Relaxed structures from a DFT study of the reaction CH3CH(CH3)OH* → CH3C(CH3)OH* + H* on Ir(111) precovered with 2.9 PF3 per nm²

They can include metastable forms and reference structures, such as a clean host or a free molecule. Learned potentials proposed many of the starting structures, and made any amorphous part.

A slab (F9Ir96P3), relaxed in rev-vdW-DF2 with the first 64 atoms held:
108
Lattice="10.9144 0 0 -5.4572 9.4522 0 0 0 30" pbc="T T F"
Ir 1.364 0.788 6
Ir 4.093 0.788 6
Ir 6.822 0.788 6
Ir 9.55 0.788 6
Ir 0 3.151 6
Ir 2.729 3.151 6
Ir 5.457 3.151 6
Ir 8.186 3.151 6
Ir -1.364 5.514 6
Ir 1.364 5.514 6
Ir 4.093 5.514 6
Ir 6.822 5.514 6
Ir -2.729 7.877 6
Ir 0 7.877 6
Ir 2.729 7.877 6
Ir 5.457 7.877 6
Ir 0 0 8.228
Ir 2.729 0 8.228
Ir 5.457 0 8.228
Ir 8.186 0 8.228
Ir -1.364 2.363 8.228
Ir 1.364 2.363 8.228
Ir 4.093 2.363 8.228
Ir 6.822 2.363 8.228
Ir -2.729 4.726 8.228
Ir 0 4.726 8.228
Ir 2.729 4.726 8.228
Ir 5.457 4.726 8.228
Ir -4.093 7.089 8.228
Ir -1.364 7.089 8.228
Ir 1.364 7.089 8.228
Ir 4.093 7.089 8.228
Ir 0 1.575 10.456
Ir 2.729 1.575 10.456
Ir 5.457 1.575 10.456
Ir 8.186 1.575 10.456
Ir -1.364 3.938 10.456
Ir 1.364 3.938 10.456
Ir 4.093 3.938 10.456
Ir 6.822 3.938 10.456
Ir -2.729 6.301 10.456
Ir 0 6.301 10.456
Ir 2.729 6.301 10.456
Ir 5.457 6.301 10.456
Ir -4.093 8.665 10.456
Ir -1.364 8.665 10.456
Ir 1.364 8.665 10.456
Ir 4.093 8.665 10.456
Ir 1.364 0.788 12.684
Ir 4.093 0.788 12.684
Ir 6.822 0.788 12.684
Ir 9.55 0.788 12.684
Ir 0 3.151 12.684
Ir 2.729 3.151 12.684
Ir 5.457 3.151 12.684
Ir 8.186 3.151 12.684
Ir -1.364 5.514 12.684
Ir 1.364 5.514 12.684
Ir 4.093 5.514 12.684
Ir 6.822 5.514 12.684
Ir -2.729 7.877 12.684
Ir 0 7.877 12.684
Ir 2.729 7.877 12.684
Ir 5.457 7.877 12.684
Ir 6.825 2.349 14.896
Ir -1.351 2.356 14.888
Ir 1.369 2.368 14.916
Ir 4.09 2.356 14.887
Ir -2.715 4.73 14.896
Ir 0.015 4.722 14.912
Ir 2.721 4.72 14.912
Ir 5.452 4.729 14.899
Ir -4.088 7.095 14.887
Ir -1.356 7.101 14.914
Ir 1.371 7.086 14.886
Ir 4.095 7.098 14.913
Ir -2.719 9.447 14.916
Ir -0.005 9.44 14.914
Ir 2.739 9.44 14.912
Ir 5.455 9.446 14.916
Ir -0.004 1.575 17.068
Ir 2.749 1.573 17.068
Ir 5.471 1.591 17.074
Ir 8.188 1.591 17.068
Ir -1.375 3.929 17.073
Ir 4.133 3.93 17.069
Ir 6.838 3.929 17.075
Ir -2.735 6.28 17.069
Ir 0.017 6.297 17.069
Ir 2.731 6.297 17.071
Ir 5.484 6.273 17.073
Ir -4.075 8.647 17.068
Ir 1.383 8.651 17.069
Ir 1.377 3.93 17.303
Ir -1.348 8.657 17.303
Ir 4.108 8.655 17.304
P 1.377 3.928 19.458
P -1.346 8.659 19.458
P 4.113 8.652 19.458
F 3.383 0.368 20.227
F 8.89 0.384 20.232
F 0.708 2.729 20.224
F 2.747 3.947 20.227
F 0.674 5.104 20.227
F -1.982 7.448 20.228
F 3.429 7.462 20.224
F 5.487 8.648 20.223
F 0.027 8.713 20.222
